First-principles data

Within r2SCAN meta-GGA, AgNi5F12 (#65) is found to have a net magnetic moment of 0.1 μB/atom.